Computed values

| compound | system | functional | remark | initial-state Zn 1s core-level binding energy shift relative to the Zn average in the defect-free film [eV] | change in the atom's initial-state Zn 1s binding energy on introducing the defect [eV] |
|---|---|---|---|---|---|
| amorphous mixed oxide of indium, gallium and zinc in the atomic proportions 2:1:3 | Zn atom (bonded to 4 O; 3.64 Å from the defect) at an O vacancy holding one H (charge -1; as H on metal; the missing O was bonded to 2 In, 1 Ga and 1 Zn; nearest metals In at 1.8 Å, In at 2.2 Å, Ga at 2.4 Å, Zn at 2.8 Å and Zn at 3.4 Å) | r²SCAN | not checked against measurements; a learned potential made the glass; it may ionize in a larger cell; metals trap two of the electrons, and in HSE06 such forms are almost never as stable as charge +1; includes a lasting rearrangement of the glass; without the cell's charged background, about 0.2 eV higher per unit of positive charge; with the core hole its sign may differ | 0.09 | 0.04 |
| amorphous ternary oxide containing gallium and zinc in a mole ratio of 1 to 5 | Zn atom (bonded to 4 O and 1 H; to 4 O without the defect; 1.74 Å from the defect) at interstitial H (charge -1; as H on metal; nearest metals Zn at 1.7 Å, Zn at 1.7 Å, Zn at 2.2 Å, Zn at 2.8 Å and Zn at 3.4 Å) | r²SCAN | not checked against measurements; a learned potential made the glass; usually not the lowest form at this charge; without the cell's charged background, about 0.2 eV higher per unit of positive charge; with the core hole its sign may differ | -0.40 | -0.07 |
| amorphous ternary oxide containing indium and zinc in a mole ratio of 1 to 2 | Zn atom (bonded to 4 O; to 5 O without the defect; 3.26 Å from the defect) at interstitial H (charge +1; as a hydroxyl; nearest metals Zn at 2.3 Å, Zn at 2.5 Å, Zn at 2.5 Å, In at 2.6 Å and Zn at 2.7 Å) | r²SCAN | not checked against measurements; a learned potential made the glass; without the cell's charged background, about 0.2 eV higher per unit of positive charge; with the core hole its sign may differ | -0.36 | -0.09 |
| amorphous ternary oxide containing gallium and zinc in a mole ratio of 2 to 1 | Zn atom (bonded to 4 O; 3.57 Å from the defect) at an O vacancy holding two H (charge 0; as two H on metals; the missing O was bonded to 2 Ga and 2 Zn; nearest metals Ga at 2.2 Å, Ga at 2.4 Å, Zn at 2.5 Å, Zn at 2.6 Å and Ga at 3.6 Å) | r²SCAN | not checked against measurements; a learned potential made the glass; with the core hole its sign may differ | 0.12 | 0.38 |
| amorphous mixed oxide of indium, gallium and zinc in the atomic proportions 1:3:6 | Zn atom (bonded to 4 O; to 5 O without the defect; 3.80 Å from the defect) at an O vacancy with one H 2.4 Å away (charge -1; as H on metal; the missing O was bonded to 2 In, 1 Ga and 1 Zn; the metals nearest to the vacant site are In at 1.7 Å, Ga at 1.9 Å, Zn at 2.3 Å, In at 2.6 Å and Zn at 3.4 Å) | r²SCAN | not checked against measurements; a learned potential made the glass; it may ionize in a larger cell; metals trap two of the electrons, and in HSE06 such forms are almost never as stable as charge +1; without the cell's charged background, about 0.2 eV higher per unit of positive charge; with the core hole its sign may differ | -0.54 | -0.13 |
| amorphous ternary oxide containing indium and zinc in a mole ratio of 1 to 1 | Zn atom (bonded to 4 O; 3.97 Å from the defect) at an O vacancy (charge +2; the missing O was bonded to 1 In and 2 Zn; nearest metals Zn at 2.0 Å, In at 2.1 Å, Zn at 2.4 Å, Zn at 3.4 Å and Zn at 3.4 Å) | r²SCAN | not checked against measurements; a learned potential made the glass; includes a lasting rearrangement of the glass; without the cell's charged background, about 0.2 eV higher per unit of positive charge; with the core hole its sign may differ | -0.02 | 0.22 |
| amorphous ternary oxide containing indium and zinc in a mole ratio of 2 to 1 | Zn atom (bonded to 5 O; 3.98 Å from the defect) at an O vacancy (charge +2; the missing O was bonded to 4 In; nearest metals In at 2.3 Å, In at 2.4 Å, In at 2.5 Å, In at 2.8 Å and Zn at 3.4 Å) | r²SCAN | not checked against measurements; a learned potential made the glass; without the cell's charged background, about 0.2 eV higher per unit of positive charge; with the core hole its sign may differ | 0.10 | 0.01 |
| amorphous Ga-Zn oxide (Ga:Zn = 1:2) | Zn atom (bonded to 4 O; 3.58 Å from the defect) at an O vacancy holding one H (charge -1; as H on metal; the missing O was bonded to 1 Ga and 2 Zn; nearest metals Zn at 1.3 Å, Zn at 2.0 Å, Ga at 2.7 Å, Ga at 3.2 Å and Ga at 3.4 Å) | r²SCAN | not checked against measurements; a learned potential made the glass; metals trap two of the electrons, and in HSE06 such forms are almost never as stable as charge +1; without the cell's charged background, about 0.2 eV higher per unit of positive charge; with the core hole its sign may differ | -0.01 | -0.10 |